{"compound": "Zr4S2Se3Te3", "space_group": "P3m1", "system": "neutral missing zirconium atom (VZr) (site 1 of 4), 48 atoms per supercell, pure elements as reference", "method": "r2SCAN", "remark": "doubtful: it includes the strain energy of another functional's geometry", "formation energy [eV]": 4.63}
{"compound": "willemite-II Si3N4", "space_group": "I-43d", "system": "neutral N vacancy, 28-atom cell, N-rich", "method": "SevenNet-0 (machine-learned potential)", "formation energy [eV]": 5.14}